At the PET-OMat-S (machine-learned potential) level, a selenium atom occupying an arsenic lattice site (next to 1 Al and 3 Ga) in CuPt-ordered GaAlAs2 (substitution level 1/14) shows an energy of substitution of -0.2 eV.
According to LDA, a bismuth atom occupying a tantalum lattice site in TaNb2C3 [Immm, orthorhombic] (biaxially strained by +2% in the (001) plane ({110} in cubic notation), substituted fraction 1/5) has an energy of substitution of 7.1 eV.
According to WC, W substituting for Ta in VTaC2 [I41/amd] (1 in 8) (remark: doubtful: it includes the strain energy of another functional's geometry) has an energy of substitution of 1.4 eV.
According to PBE, a mercury atom occupying an indium lattice site in InGa2AlO6 [R3, rhombohedral] (substitution level 1/4) has an energy of substitution of 4.8 eV.
According to PBE+D3, a tin atom occupying a gallium lattice site (next to 1 Ga and 3 Se) in In2Ga2SSe3 [P3m1, trigonal] (substitution level 1/8) (remark: doubtful: it includes the strain energy of another functional's geometry) has an energy of substitution of 1.3 eV.
According to r2SCAN, an arsenic atom occupying a carbon lattice site in 2H-SiC (+1.5% biaxial strain in the (0001) plane, 1/18 doping) (remark: doubtful: it includes the strain energy of another functional's geometry) has an energy of substitution of 4.4 eV.
At the PBEsol level, a selenium atom occupying a phosphorus lattice site (next to 1 Al and 3 Ga) in Ga2AlP3 [Cm, monoclinic] (substitution level 1/15) (remark: doubtful: it includes the strain energy of another functional's geometry) shows an energy of substitution of 0.7 eV.
According to LDA, an antimony atom occupying a tellurium lattice site (site 2 of 2) in Cd2Zn3S3Te2 [R3m, rhombohedral] (substitution level 1/8) (remark: doubtful: it includes the strain energy of another functional's geometry) has an energy of substitution of 1.3 eV.
According to PBEsol, a cobalt atom occupying an iridium lattice site (site 1 of 2) in HfTiIr2Si4 [Pm, monoclinic] (substitution level 1/8) has an energy of substitution of 0.6 eV.
At the optB88-vdW level, a copper atom occupying a sodium lattice site in Na2Nb4O11 [C2/m, monoclinic] (substitution level 1/4) (remark: doubtful: it includes the strain energy of another functional's geometry) shows an energy of substitution of 3.4 eV.
According to PBE, C substituting for N (next to 2 Ge and 1 Si) in Ge3Si3N8 [P-6] (1 in 16) has an energy of substitution of 2.8 eV.
At the LDA level, Ge substituting for As in Ga4As3N [P-43m] (1 in 12) (remark: doubtful: it includes the strain energy of another functional's geometry) shows an energy of substitution of 1.0 eV.
According to PBE, Ag substituting for Mg in MgZnO2 [P-4m2] (1 in 8) has an energy of substitution of 6.2 eV.
According to LDA, a niobium atom occupying a hafnium lattice site (next to 4 S and 2 Se) in HfSSe [P2/m, monoclinic] (-3% biaxial strain in the (100) plane ({0001} of the parent hexagonal lattice), 1 in 8 substituted) (remark: doubtful: it includes the strain energy of another functional's geometry) has an energy of substitution of 1.8 eV.
At the SevenNet-l3i5+D3(BJ) (machine-learned potential) level, Sn substituting for Si in BaAl2Si2O8 [P-3] (1 in 6) shows an energy of substitution of 5.2 eV.
According to PW91, Sb substituting for Nb in Ba2ZrNbO6 [Fm-3m] (1 in 4) (remark: doubtful: it includes the strain energy of another functional's geometry) has an energy of substitution of 5.1 eV.